Simulation summary

| crystal | space group | system | functional | remark | result |
|---|---|---|---|---|---|
| indium(III) phosphide | F-43m | Mn substituting for In at the P core of a 90° Shockley partial, Burgers vector 1/6⟨112⟩, line along ⟨110⟩, glide plane (111), core structure: glide set, with the double-period reconstruction, one defect per 16.7 Å of line | r2SCAN | this method missed its lab check in Si; includes the potential of a charged line, which depends on the cell | defect–dislocation binding energy for q = -1, positive for attraction 0.52 eV |
| the aqueous reaction CH3COOH + Si(OH)(NHSiH3)3 → Si(OH)(NHSiH3)2(OC(O)(CH3)) + SiH3(NH2) | - | undissociated molecules at 1 mol/L in pure water, no explicit solvent | PBE0-D3(BJ)/SMD//B3LYP-D4 | checked against only a few measurements | reaction free energy at 25 °C -9.4 kJ/mol |
| [Ag(C2H7NO)(OH)] species in an aqueous medium | - | linear, singlet, ligand bound by 1 amine N, protonated at alcohol O; ligand, in any protonation state: ethanolamine | ωB97M-V/SMD//B3LYP-D4 with 12 explicit outer waters | - | sum of IAO charges on the outer-shell water molecules -0.19 e |
| hydroxylated α-Al2O3 (0001) with a bridging OH density of 15.3 nm⁻² | - | reaction O-H* + Al(OMe)3 → O-Al(OMe)2* + MeOH (first ligand exchange), calculated in a cell of 1.37 square nanometers | HSE06-D3(BJ)//r2SCAN+rVV10 | not checked against measurements | reactant adsorption energy (negative if bound) -2.75 eV; E(separated products) − E(separated reactants) -1.58 eV; energy of the separated products relative to the separated reactants for the best site identified -2.09 eV; energy of reaction with all products still adsorbed, relative to the isolated reactants -2.66 eV; gaseous product desorption energy 1.08 eV |
| rutile SnO2(110), hydroxylated with 4.7 terminal OH/nm² and 4.7 bridging OH/nm² | - | reaction O-H* + SnMe4 → O-SnMe3* + CH4 (first ligand exchange), cell cross-section 1.29 nm² parallel to the surface | transition-state theory on ωB97M-V//r2SCAN+rVV10 | r2SCAN+rVV10 missed its lab check on barriers; sensitive to the slab's thickness | lg(k/s⁻¹), adsorbed state → TS, at 100 °C -4.4; lg(k/s⁻¹), adsorbed state → TS, at 200 °C -0.9; lg(k/s⁻¹), adsorbed state → TS, at 300 °C 1.4; lg(k/s⁻¹), adsorbed state → TS, at 400 °C 3.1 |
| β-Ga2O3 | C2/m | Be on Ga's site next to C on O's site, charge +1, on the O site with 3 Ga at 1.84 to 1.94 Å and the Ga site with 4 O at 1.84 to 1.87 Å | r2SCAN | - | O Bader charge (one atom, 3.8 Å from the defect center) -1.29 e; Ga Bader charge (one atom, 4.0 Å from the defect center) 1.97 e; O Bader charge (one atom, 4.5 Å from the defect center) -1.30 e |
| dissociation of adsorbed SiH3Cl into adsorbed SiH2Cl and H on Co/Si-terminated CoSi(100) at a preadsorbed Si coverage of 13.7 nm⁻² | - | 1.17 nm² of surface per periodic cell | rev-vdW-DF2 | this method missed its lab check on clean surfaces' barriers | E_a from the adsorbed reactant 0.54 eV; reverse activation barrier from the separately adsorbed products 1.50 eV; E_TS relative to the gas-phase reactant 0.18 eV |
| hydroxylated (101) face of α-cristobalite SiO2 with 4.9 OH nm⁻² present as single silanols | - | band of the rock of CH3 bonded to Si (mixed with the symmetric Si-C stretch of CH3 bonded to Si; Si-O stretch of O bonded to C and Si; the 2nd highest in wavenumber of 3 such; 2 modes per cell) at the reacting site after the step O-H* + SiMe3(OMe) → O-SiMe2(OMe)* + CH4, cell covering 1.6 square nanometres | rev-vdW-DF2 | not checked against measurements; the product may have lower forms | integrated IR absorption intensity per cell, polarised along the surface normal 6.5 km/mol |
| bare In0.5Ga0.5As(110) slab | - | etch step *Ga + *AsH2 + HF(g) → *Ga-F + AsH3(g) (HF turning AsH2 into AsH3, with its F going to Ga; once the site has reacted with 2 HF), computational cell spanning 1.46 nm² in the surface plane | RPBE//r2SCAN+rVV10 | not checked against measurements; other bonds change too; the alloy is an ordered stand-in | overall reaction energy at the best site identified (reactants and products both separated) 0.21 eV |
| one V atom on free-standing monolayer 1H-MoTe2 with one Te vacancy in the upper face | - | where it lands from above, in a periodic sheet of 62 atoms | r2SCAN+rVV10 | - | E_HOMO vs. vacuum level on the side with the atom -4.81 eV; energy of the lowest unoccupied state referenced to the atom-side vacuum level -3.98 eV |
| the aqueous cleavage of the Hf-O bond of Hf(OSiH3)2(OH)-OSiH3 (a cluster model of a silicate of Hf) by F⁻ | - | 3 further explicit waters, etchant at 1 mol/L, a path on which the metal first binds the new group | ωB97M-V/SMD//B3LYP-D4 | this method missed its lab check; includes the metal's uptake of water; the metal may hold too few waters; forms with a further bridge, which can be much lower, were left out | reactant-complex free energy at 25 °C, referenced to the free reactants -38.0 kJ/mol; free energy of the Hf–F bond-forming transition state TS1 relative to the isolated reactants at 25 °C -4.0 kJ/mol; free-energy difference at 25 °C (first intermediate, with the bond intact and a non-water entering group attached to the metal, minus separated reactants) -72.9 kJ/mol; TS2 free energy vs. free reactants (2 H transfers, 25 °C) -32.3 kJ/mol; ΔG(separated reactants → Int2) at 25 °C, with the bond still intact and a new ligand other than water on the metal -42.3 kJ/mol; TS3 free energy vs. free reactants (Hf-O bond rupture, 25 °C) -9.4 kJ/mol |
| gallium(III) phosphide | F-43m | P primary knock-on atom (PKA), PKA coordinated by 4 Ga, 144-atom supercell, 0 K, recoil direction [1 0.08 0.09], 55° from the direction to a bonded neighbor, impact parameter 1.4 Å with the Ga atom 4.3 Å ahead, single trajectory, PKA energy 15.7 eV | r2SCAN molecular dynamics | - | potential energy relative to the perfect crystal at 3.43 fs 0.72 eV; potential energy relative to the perfect crystal at 5.78 fs 1.87 eV; potential energy relative to the perfect crystal at 8.23 fs 3.30 eV; potential energy relative to the perfect crystal at 12.21 fs 5.33 eV; potential energy relative to the perfect crystal at 18.13 fs 6.70 eV; potential energy relative to the perfect crystal at 26.27 fs 7.31 eV |